First-principles data

## hydroxylated monoclinic ZrO2(-111), with 4.5 bridging OH per nm², surface Zr atom (bonded to 6 O, and to O of the adsorbate; 1.3 Å below the adsorbate-free surface's top heavy atom) beside intact adsorbed H2O2, coverage 0.75 per nm²
r2SCAN ΔSCF on r2SCAN+rVV10 geometries results
remark: its lab check passed, but had no case like this; its calibration, in a metal, may not carry over; at best metastable, as a reacted form is lower; a bond of the surface opens; less sure for a transition metal in a compound
core-level Zr 3d5/2 binding energy (from the vacuum level of the adsorbate-free surface, calibrated to one measured line): 186.42 eV